First-principles data

| Compound | Symmetry | System | Theory | Remark | Result | expt. |
|---|---|---|---|---|---|---|
| orthorhombic ZnGeN2 | Pna21 | - | PBE+D3 | - | hole effective mass (harmonic mean over directions) 0.455 m₀ | - |
| Au3TaS2Te2 | Cmm2 | -2.4% biaxial strain in the (010) plane, other dimensions held | DFT (LDA) | - | hole effective mass (harmonic mean over directions) 0.244 m₀; strain-induced change in total energy 11.14 meV per atom; average of the two in-plane principal stresses (tension taken as positive) -2.951 GPa | - |
| NaTaSO2 | No. 123 | biaxially strained by +2% in the (110) plane, cell otherwise fixed | DFT (LDA) | doubtful | hole effective mass (harmonic mean over directions) 0.471 m₀ | - |
| ordered In0.25Sc0.25Al0.5N | No. 8 | - | DFT-PBEsol | - | hole effective mass (harmonic mean over directions) 1.308 m₀ | - |
| I2O5 | P21/c | - | DFT (r2SCAN) | doubtful | hole effective mass (harmonic mean over directions) 2.307 m₀ | - |
| ordered PbZr0.5Ti0.5O3 | No. 25 | biaxially strained by +4.5% in the (001) plane, cell otherwise fixed | DFT-PBEsol | doubtful: the cells may differ in a second way, such as a distortion that only some of them made, so their differences needn't come from the stated change | hole effective mass (harmonic mean over directions) 0.639 m₀; strain-induced change in total energy 42.79 meV per atom | - |
| Cs2InBiF6 | Fm-3m | - | DFT (r2SCAN) | - | hole effective mass (harmonic mean over directions) 0.341 m₀ | - |
| Al3B4N7 | Cm | at 2 GPa | rVV10 | - | hole effective mass (harmonic mean over directions) 1.291 m₀ | - |
| TiO2 | No. 227 | - | rev-vdW-DF2 | doubtful | hole effective mass (harmonic mean over directions) 1.306 m₀ | TiO2 (anatase, I41/amd): hole mass 0.8 m_e |
| CdAl4O7 | No. 15 | ε_[100] = -1.2%, uniaxial | DFT-PBEsol | doubtful | hole effective mass (harmonic mean over directions) 1.593 m₀ | - |
| TaSbO5 | No. 65 | - | DFT (r2SCAN) | doubtful | hole effective mass (harmonic mean over directions) 1.397 m₀ | - |
| ordered Hf0.75Zr0.25O2 | No. 1 | under +1.5% shear between [010] and [001] | DFT-PBEsol | doubtful | hole effective mass (harmonic mean over directions) 2.622 m₀ | - |
| PbGeTi2O6 | No. 123 | - | DFT-PBE | - | hole effective mass (harmonic mean over directions) 0.424 m₀ | - |
| MgZn4S4Se | R3m | - | mBJ | - | hole effective mass (harmonic mean over directions) 0.583 m₀ | - |
| Ba10P5ClBr4 | R-3m | - | AM05 | - | hole effective mass (harmonic mean over directions) 1.771 m₀ | - |
| ordered Hf0.25Zr0.75O2 | No. 115 | biaxially strained by +3% in the (001) plane, cell otherwise fixed | DFT-PBE | doubtful | hole effective mass (harmonic mean over directions) 1.415 m₀ | - |